DFT results

Within HSE06, H interstitial in the interfacial region of amorphous SiO2 on the (-201) surface of β-Ga2O3 (5.9 Å into the amorphous SiO2 from interface 2, bonded to 1 O at charge +1, bonded to 1 Si at charge -1) (remark: one site in one model; a metastable level; includes a wider rearrangement of the stack; not converged with the cell's size; this method missed its lab check) is found to have a transition level above valence band of β-Ga2O3 (0/-1) of 1.73 eV, a transition level below conduction band of β-Ga2O3 (0/-1) of 2.46 eV, a transition level above valence band of amorphous SiO2 (0/-1) of 2.27 eV and a transition level below conduction band of amorphous SiO2 (0/-1) of 5.20 eV. an O vacancy with added H near the interface of amorphous Al2O3 on β-Ga2O3(-201) (5.0 Å into the amorphous Al2O3 from interface 1) was studied in HISS (remark: one site in one model; the passivant doesn't stay bonded at the defect; the same calculation in HSE06 missed its lab check), where its transition level above valence band of β-Ga2O3 (+3/+1) equals 3.87 eV.